DFT results

Ti2V4Ge3C3 (C2/c)
functional: r2SCAN meta-GGA
mean net atomic charge of Ti from Bader analysis: 1.53 e
mean net atomic charge of V from Bader analysis: 1.27 e
mean net atomic charge of Ge from Bader analysis: -0.87 e
mean net atomic charge of C from Bader analysis: -1.85 e

K2CeBiSe4 (#10)
functional: r2SCAN+rVV10
mean net atomic charge of K from Bader analysis: 0.80 e
mean net atomic charge of Ce from Bader analysis: 1.81 e
mean net atomic charge of Bi from Bader analysis: 1.20 e
mean net atomic charge of Se from Bader analysis: -1.15 e

TaNbW (#12)
functional: r2SCAN meta-GGA
mean net atomic charge of Ta from Bader analysis: 0.35 e
mean net atomic charge of Nb from Bader analysis: 0.43 e
mean net atomic charge of W from Bader analysis: -0.78 e

Y2Ru3Al (#166)
functional: r2SCAN meta-GGA
mean net atomic charge of Y from Bader analysis: 1.56 e
mean net atomic charge of Ru from Bader analysis: -1.44 e
mean net atomic charge of Al from Bader analysis: 1.22 e

Ca3Pd2In3 (#189)
functional: r2SCAN meta-GGA
mean net atomic charge of Ca from Bader analysis: 1.35 e
mean net atomic charge of Pd from Bader analysis: -1.27 e
mean net atomic charge of In from Bader analysis: -0.51 e

C13H10Cl2O3 (P-1)
functional: r2SCAN+rVV10
mean net atomic charge of C from Bader analysis: 0.20 e
mean net atomic charge of H from Bader analysis: 0.14 e
mean net atomic charge of O from Bader analysis: -1.17 e
mean net atomic charge of Cl from Bader analysis: -0.25 e

Ti2FeNi9 (P4/mmm)
functional: r2SCAN meta-GGA
mean net atomic charge of Ti from Bader analysis: 1.45 e
mean net atomic charge of Fe from Bader analysis: 0.55 e
mean net atomic charge of Ni from Bader analysis: -0.38 e

Cs3AlSb2 (#72)
functional: r2SCAN+rVV10
mean net atomic charge of Cs from Bader analysis: 0.68 e
mean net atomic charge of Al from Bader analysis: 1.53 e
mean net atomic charge of Sb from Bader analysis: -1.79 e

C13H7Cl2F4Hg2NO2 (#4)
functional: r2SCAN+rVV10
mean net atomic charge of N from Bader analysis: 0.37 e
mean net atomic charge of H from Bader analysis: 0.07 e
mean net atomic charge of Hg from Bader analysis: 0.75 e
mean net atomic charge of C from Bader analysis: 0.18 e
mean net atomic charge of O from Bader analysis: -0.49 e
mean net atomic charge of Cl from Bader analysis: -0.51 e

Li2IrF6 (#136)
functional: r2SCAN meta-GGA
mean net atomic charge of Li from Bader analysis: 0.92 e
mean net atomic charge of Ir from Bader analysis: 2.17 e
mean net atomic charge of F from Bader analysis: -0.67 e

K2NaAsI6 (#146)
functional: r2SCAN+rVV10
mean net atomic charge of K from Bader analysis: 0.86 e
mean net atomic charge of Na from Bader analysis: 0.86 e
mean net atomic charge of As from Bader analysis: 0.70 e
mean net atomic charge of I from Bader analysis: -0.54 e

CaZn10Al2 (#69)
functional: r2SCAN meta-GGA
mean net atomic charge of Ca from Bader analysis: 1.34 e
mean net atomic charge of Zn from Bader analysis: -0.27 e
mean net atomic charge of Al from Bader analysis: 0.68 e

SrCaMn2O6 (#26)
functional: r2SCAN+U
mean net atomic charge of Sr from Bader analysis: 1.61 e
mean net atomic charge of Ca from Bader analysis: 1.62 e
mean net atomic charge of Mn from Bader analysis: 2.02 e
mean net atomic charge of O from Bader analysis: -1.21 e

La6SnSe3S2 (C2/m)
functional: r2SCAN+rVV10
mean net atomic charge of La from Bader analysis: 1.55 e
mean net atomic charge of Sn from Bader analysis: -1.75 e
mean net atomic charge of Se from Bader analysis: -1.47 e
mean net atomic charge of S from Bader analysis: -1.58 e

Gd2SiO4Te (#57)
functional: r2SCAN meta-GGA
mean net atomic charge of Gd from Bader analysis: 2.10 e
mean net atomic charge of Si from Bader analysis: 3.29 e
mean net atomic charge of O from Bader analysis: -1.59 e
mean net atomic charge of Te from Bader analysis: -1.15 e

Zr2MoIr (P4/mmm)
functional: r2SCAN meta-GGA
mean net atomic charge of Zr from Bader analysis: 1.41 e
mean net atomic charge of Mo from Bader analysis: -0.80 e
mean net atomic charge of Ir from Bader analysis: -2.02 e